ωB97M-V//ωB97X-D3(BJ) run on gaseous GaH3(thf), name: trihydrido(tetrahydrofuran)gallium (remark: the ion is at best metastable) finished: Ga 4p share of the extra electron's orbital in the fragmented anion = 79 %, Ga 4s share of the extra electron's orbital in the fragmented anion = 10 %, H 1s share of the extra electron's orbital in the fragmented anion = 8 %, root-mean-square radius of the extra electron's orbital in the fragmented anion = 2.1 Å
ωB97M-V//ωB97X-D3(BJ) run on gaseous GaH2(NH3), name: amminedihydridogallium finished: Ga 4p share of the extra electron's orbital in the fragmented anion = 54 %, Ga 4s share of the extra electron's orbital in the fragmented anion = 25 %, H 1s share of the extra electron's orbital in the fragmented anion = 18 %, root-mean-square radius of the extra electron's orbital in the fragmented anion = 2.0 Å